compound & space group & system & theory & remark & result \\
\hline
GaAlNP & Cm & neutral Ga vacancy (next to 2 N), 36-atom cell & PBEsol & - & theoretical energy of the lowest unoccupied state relative to the highest occupied state 0.000 eV \\
TiSn$_2$S$_2$Se$_4$ & P$\bar{3}$m1 & - & rMS-RPBEl & - & theoretical energy of the lowest unoccupied state relative to the highest occupied state 0.132 eV \\
Cu$_2$HgSnS$_4$ & I$\bar{4}$2m & point defect Cd$_{Sn}$, on 1 of 5 sublattice sites & LDA & - & theoretical energy of the lowest unoccupied state relative to the highest occupied state 0.000 eV \\
ordered HgS$_{0.6}$Se$_{0.4}$ & C2 & point defect Cl$_{S}$ (site 2 of 2), doped with 11.1% chlorine & PBEsol & - & theoretical energy of the lowest unoccupied state relative to the highest occupied state 0.000 eV \\
Ag$_2$MnF$_6$ & C2/m & point defect O$_{F}$ (site 2 of 2), doped with 16.7% oxygen & HSE06 & - & theoretical energy of the lowest unoccupied state relative to the highest occupied state 0.993 eV; total spin moment m$_s$ of the cell 2 Bohr magnetons; largest single-site spin moment (m$_{max}$) 2.841 Bohr magnetons \\
open-framework Si (Si24) & - & point defect Ag$_{Si}$ (site 1 of 3), doped with 2.78% silver & PBEsol & - & theoretical energy of the lowest unoccupied state relative to the highest occupied state 0.000 eV \\
MnCrF5 & C2/c & Ga substituting for Mn, 1 in 4 & HSE06 & - & theoretical energy of the lowest unoccupied state relative to the highest occupied state 1.570 eV; total spin moment m$_s$ of the cell 28 Bohr magnetons; largest single-site spin moment (m$_{max}$) 4.392 Bohr magnetons \\
K$_3$V$_5$O$_{14}$ & P31m & point defect Sn$_{V}$ (4-fold site), on 1 of 10 sublattice sites & HSE06 & doubtful: the k-mesh, or the interpolation on it, may be too coarse & theoretical energy of the lowest unoccupied state relative to the highest occupied state 0.335 eV \\
Tl$_2$Pb$_2$Se$_3$ & P$\bar{1}$ & - & LDA & - & theoretical energy of the lowest unoccupied state relative to the highest occupied state 0.067 eV \\
Na$_4$NpO$_5$ & I4/m & point defect Cl$_{O}$ (6-fold site), on 1 of 15 sublattice sites & MVS & - & theoretical energy of the lowest unoccupied state relative to the highest occupied state 0.099 eV \\
ordered Sn$_{0.1875}$Ge$_{0.6875}$Si$_{0.125}$ & P3m1 & neutral point defect Vac$_{Ge}$ (site 6 of 11), simulation box of 48 atoms & PBEsol & - & theoretical energy of the lowest unoccupied state relative to the highest occupied state 0.000 eV \\
PdF4 & - & Co substituting for Pd in a sheet, 1 in 4 & LDA & doubtful: the moment doesn't fit the electron count, so bands are partly filled on this k-mesh & theoretical energy of the lowest unoccupied state relative to the highest occupied state 0.000 eV \\
kesterite ZnCu$_{2}$GeS$_{4}$ & #82 & W atom occupying a Ge lattice site (W$_{\mathrm{Ge}}$), 1 out of 4 & PBEsol & - & theoretical energy of the lowest unoccupied state relative to the highest occupied state 0.000 eV \\
BaTiNiP2 & I-4m2 & Al substituting for Ni, 1 in 5 & HSE06 & doubtful: the moment doesn't fit the electron count, so bands are partly filled on this k-mesh & theoretical energy of the lowest unoccupied state relative to the highest occupied state 0.000 eV; total spin moment m$_s$ of the cell 1.255 Bohr magnetons; largest single-site spin moment (m$_{max}$) 0.191 Bohr magnetons \\
CdI2-type SiS2 & P-3m1 & Fe substituting for Si, 1 in 9 & optPBE-vdW & - & theoretical energy of the lowest unoccupied state relative to the highest occupied state 0.000 eV \\
MgBi2O6 & P42/mnm & Zr substituting for Bi, 1 in 8 & LDA & - & theoretical energy of the lowest unoccupied state relative to the highest occupied state 0.000 eV \\